Simulation summary

Compound, Symmetry, Case, Method, Remark, Total magnetic moment per atom [μ_B/atom]
Pt3Fe3Ti2, Pmmm, -, r2SCAN meta-GGA, doubtful, 0.7
Li2MnBr2Cl2, Cmmm, 1 + 1 superlattice, EV93, -, 0.7
Ni3Cu3Rh2, Pmmn, 2 + 2 superlattice, DFT (PBEsol), doubtful, 0.3
Fe2CoNi4W, P4/mmm, 1 + 1 superlattice, GAM, -, 0.9